Formula	Symmetry	System	Theory	Remark	Change in rigid work of separation per Ru atom relative to the pure crystal [eV]	Maximum traction under rigid separation (estimated at the r2SCAN peak-traction opening) [GPa]	Relative change in cohesive strength vs. the pure crystal (estimated at the r2SCAN peak-stress separation) [%]
Rh	Fm-3m	cleavage through a sheet of Ru on Rh sites in the (111) plane, 4.0 Ru per nm² or 1 per 4 primitive cells of the plane, neutral cell, cut between atomic planes 2.19 Å apart	RPBE on rescaled r2SCAN geometries	not checked against measurements; may be of another magnetic state	0.32	31.2	4.8